Computed values

Task: estimate the DFT-r2SCAN result for Li₃Cu₄CoO₈ (No. 12).
Answer: calculated density 5.38 g/cc, E_hull (compound itself excluded from the hull) 42 meV per atom, cohesive energy (E_coh) 4.21 eV atom⁻¹ and DOS at EF 0.26 per eV per atom